Simulation summary

Task: estimate the r2SCAN, from the Fermi surface result for BaSbAs in P21/m, No. 11.
Answer: mean plasma energy ħω_p 2.77 eV

Q: What does r2SCAN+rVV10, from the Fermi surface give for IrBi2 in Pnnm, No. 58?
A: The mean plasma energy ħω_p is 3.98 eV.

Q: What does r2SCAN, from the Fermi surface give for Co7Al3 in C2/m?
A: The mean plasma energy ħω_p is 5.40 eV.

Q: What does r2SCAN+rVV10, from the Fermi surface give for MgCu2 in Cmcm, No. 63?
A: The mean plasma energy ħω_p is 7.77 eV.

Task: estimate the r2SCAN+rVV10, from the Fermi surface result for Ge2AsTe6 in C2/c, No. 15.
Answer: mean plasma energy ħω_p 2.58 eV

Task: estimate the r2SCAN, from the Fermi surface result for L12-ordered Cu3Ag.
Answer: mean plasma energy ħω_p 8.52 eV

Q: What does r2SCAN+rVV10, from the Fermi surface give for LiTi2S4 in C2/m, No. 12?
A: The mean plasma energy ħω_p is 3.01 eV.

Q: What does r2SCAN+rVV10, from the Fermi surface give for BaPd2Cd in Pmmn?
A: The mean plasma energy ħω_p is 4.00 eV.

Task: estimate the r2SCAN, from the Fermi surface result for Ni3Si4 in R-3m.
Answer: mean plasma energy ħω_p 6.65 eV

Task: estimate the r2SCAN, from the Fermi surface result for Ti3NbC4 in Cmmm.
Answer: mean plasma energy ħω_p 5.15 eV

Task: estimate the r2SCAN+D4, from the Fermi surface result for 1T-ZrTe2 in P-3m1, No. 164.
Answer: mean plasma energy ħω_p 1.46 eV

Q: What does r2SCAN, from the Fermi surface give for NaCl-type HfC?
A: The mean plasma energy ħω_p is 3.70 eV.

Task: estimate the r2SCAN+D4, from the Fermi surface result for ZrVSi in P4/nmm, No. 129.
Answer: mean plasma energy ħω_p 3.69 eV

Q: What does r2SCAN+rVV10, from the Fermi surface give for Bi4InTe7 in P-3m1, No. 164?
A: The mean plasma energy ħω_p is 1.12 eV.

Task: estimate the r2SCAN, from the Fermi surface result for Sr2Ge3 in Cmcm, No. 63.
Answer: mean plasma energy ħω_p 3.29 eV

Task: estimate the r2SCAN+rVV10, from the Fermi surface result for Ba3CdGa in Cmcm, No. 63.
Answer: mean plasma energy ħω_p 2.69 eV

Q: What does r2SCAN, from the Fermi surface give for CoAl4 in Cmmm, No. 65?
A: The mean plasma energy ħω_p is 4.68 eV.

Task: estimate the r2SCAN, from the Fermi surface result for Y2RuGe2 in C2/m, No. 12.
Answer: mean plasma energy ħω_p 1.98 eV

Q: What does r2SCAN, from the Fermi surface give for CaRhIn4 in Pmma, No. 51?
A: The mean plasma energy ħω_p is 3.67 eV.

Task: estimate the r2SCAN+rVV10, from the Fermi surface result for Nb2PdSe6 in C2/m, No. 12.
Answer: mean plasma energy ħω_p 1.83 eV

Task: estimate the r2SCAN+rVV10, from the Fermi surface result for NdW6Se8 in R-3, No. 148.
Answer: mean plasma energy ħω_p 1.37 eV

Q: What does r2SCAN, from the Fermi surface give for ZrFe3Si2 in C2/m, No. 12?
A: The mean plasma energy ħω_p is 1.70 eV.

Task: estimate the r2SCAN, from the Fermi surface result for Nb3Ni in Pm-3n, No. 223.
Answer: mean plasma energy ħω_p 3.19 eV

Q: What does r2SCAN, from the Fermi surface give for ScNiCu in Pnma?
A: The mean plasma energy ħω_p is 3.98 eV.

Q: What does r2SCAN, from the Fermi surface give for Ni3PtGa4 in R3, No. 146?
A: The mean plasma energy ħω_p is 3.10 eV.

Task: estimate the r2SCAN, from the Fermi surface result for Ta5B6 in Cmmm, No. 65.
Answer: mean plasma energy ħω_p 5.25 eV

Q: What does r2SCAN+rVV10, from the Fermi surface give for Nb4H3Se2S6 in P-6m2?
A: The mean plasma energy ħω_p is 0.85 eV.

Q: What does r2SCAN, from the Fermi surface give for CrB-type NbB?
A: The mean plasma energy ħω_p is 4.91 eV.

Q: What does r2SCAN, from the Fermi surface give for Ti2Mn in I4/mmm, No. 139?
A: The mean plasma energy ħω_p is 3.59 eV.

Q: What does r2SCAN+rVV10, from the Fermi surface give for MgAu2 in Pnma?
A: The mean plasma energy ħω_p is 7.04 eV.

Task: estimate the r2SCAN, from the Fermi surface result for Ir2Si in Pnma.
Answer: mean plasma energy ħω_p 3.18 eV

Task: estimate the r2SCAN+rVV10, from the Fermi surface result for Cs2HgAlBr6 in Fm-3m, No. 225.
Answer: mean plasma energy ħω_p 2.06 eV